DFT results

Within GGA-PBE, SrMnNO2 in P4/mmm, tetragonal is found to have a net moment of 0.39 μB/atom.

FePtPdNi in Pmmm, orthorhombic (-1.5% biaxial strain in the (010) plane) was studied in DFT-LDA, where its net moment equals 1.13 μB/atom.